| Crystal | Symmetry | System | Method | Remark | Result |
|---|---|---|---|---|---|
| V2Ga5 | P4/mbm | (210) surface | RPBE | - | H adsorption energy (RPBE) -0.52 eV |
| O24 Sc9 Tl7 | R-3, rhombohedral | - | DFT (r2SCAN) | - | net spin moment 0.00 μB per atom |
| Mg4 Ni1 O5 | Fdd2, orthorhombic | - | DFT (r2SCAN) | - | enthalpy of formation -2.54 eV atom⁻¹ |
| Mn2 Si1 | C2/m, monoclinic | - | hybrid DFT (HSE06) | - | calculated bandgap energy 0.00 eV |
| TiGeF6 | P213 | (211) surface | DFT (r2SCAN) | perhaps lowered by a distortion | specific surface energy 0.23 J m⁻² |
| Ge2 Na1 Pd3 | Imma, orthorhombic | (101) slab | DFT (r2SCAN) | - | vacuum work function 4.61 eV |
| β-sulfur trioxide | P21/c, monoclinic | - | hybrid DFT (HSE06) | - | calculated bandgap energy 7.56 eV |
| Al4 Cu1 Ti5 | P4/m, tetragonal | spin-restricted | DFT (r2SCAN) | - | enthalpy of formation -0.36 eV atom⁻¹ |